DFT-r2SCAN gives orthorhombic Ta$_{6}$Cr$_{3}$Co$_{3}$C$_{2}$(101) surface [Imm2] a meta-GGA (r2SCAN) adsorption energy for *H of -1.125 eV.
DFT-HSE06 predicts that AgMg2AlTe4 [I-42m] has a calculated minimum vertical gap between the valence and conduction bands of 2.68 eV and a calculated band gap including spin-orbit coupling of 2.45 eV.
DFT-r2SCAN predicts that monoclinic MgHf$_{4}$N$_{5}$(201) surface [C2/m] has a surface energy of 1.70 J/m2.
r2SCAN+U+rVV10 gives CrOF [Pmn21] a calculated minimum vertical gap between the valence and conduction bands of 2.42 eV.
DFT-r2SCAN gives hexagonal PrEu [P$\bar{6}$m2] a calculated density of 6.36 g/cm^3, a formation energy with respect to competing phases of 13 meV per atom and a DOS at E$_{F}$ of 1.34 per eV per atom.
r2SCAN+rVV10 gives the (001) surface of Ag2CdSiSe4 [I-42m] an IP of 5.16 eV.
r2SCAN+rVV10 gives monoclinic Ba$_{8}$AgGa$_{2}$ [C2/m] a bulk modulus B of 15 GPa.
DFT-r2SCAN predicts that Y16Hf8ON23 [Immm] (no spin) has a ΔH$_{f}$ of -2.00 eV/atom.
r2SCAN+rVV10 gives the (112) surface of HfZr2Rh3 [Immm] a surface energy of 2.15 J/m2.
DFT-r2SCAN gives tetragonal Gd$_{2}$Hg(110) surface [I4/mmm] (remark: on (110), with the saddle 0.19 eV below the gas) a ΔE‡_diss from NH$_{3}$(g) (r²SCAN) of 0.00 eV.
r2SCAN+rVV10 gives trigonal tungsten hexaazide(10$\bar{1}$1) surface [P$\bar{3}$] (remark: perhaps lowered by a distortion) a surface energy of 0.14 J/m2.
r2SCAN+rVV10 gives CsSn4S8 [R-3m] a ΔH$_{f}$ of -0.65 eV/atom.
r2SCAN+rVV10 predicts that HgCdSeS [Cc] has an atomic volume of 26.9 A^3/atom.
PBEsol against the same mixture relaxed again predicts that hexagonal Ni$_{2}$In (compare: mixture) has a formation energy with respect to competing phases (PBEsol) of 99 meV per atom.
DFT-r2SCAN predicts that orthorhombic NbCo$_{6}$Al$_{5}$ [Cmmm] has a calculated density of 6.69 g/cm^3, a formation energy with respect to competing phases of 39 meV per atom, an E$_{coh}$ of 4.87 eV/atom and a DOS at E$_{F}$ of 0.34 per eV per atom.
DFT-r2SCAN predicts that cubic Mn$_{15}$Ni$_{16}$Ag [Fm$\bar{3}$m] has a ΔH$_{f}$ of -0.26 eV/atom.